Computed values

| Formula | Symmetry | System | Functional | Result |
|---|---|---|---|---|
| YInN2 | R-3m | - | PET-OMAD-S (machine-learned potential) | lowest optical phonon at the zone centre (negative if imaginary) 120.0 cm⁻¹ |
| Ta3TiC4 | Pmmm | - | PET-MAD-S 1.6 (machine-learned potential) | volume 10.9 Å³ per atom |
| GeSi4C5 | Imm2 | - | rSCAN | computed band gap 1.72 eV |
| TaVS5 | I4mm | P = 4 GPa | PBE | density of states within about 0.2 eV of the Fermi level 0.520 states/eV per atom |
| PdNiGaAl | P4mm | - | PBEsol | formation energy -0.64 eV per atom |
| Pb2SnTiO6 | P21/c | +3% biaxial strain in the (001) plane | PBEsol | longest distance from Pb to its first shell of neighbours 2.875 Å; strain normal to the (001) plane -2.421 % |
| InAl3N4 | Cm | +3% axial strain in the [010] direction | LAK | computed band gap 3.20 eV |
| Sr2HfTiO6 | I4/m | - | SevenNet-l3i5 (machine-learned potential) | volume 13.1 Å³ per atom |